Computed values

Crystal & Space group & System & Functional & Remark & Theoretical smallest direct gap [eV] \\
\hline
ZnBe$_3$O$_4$ & I$\bar{4}$2m & (100) facet, 4.0 Å film & r2SCAN meta-GGA & doubtful: the cells may differ in a second way, such as a distortion that only some of them made, so their differences needn't come from the stated change & 1.215 \\
Al$_3$Ga$_2$InP$_6$ & C2 & (100) facet, 17.6 Å film & N12-SX & - & 1.925 \\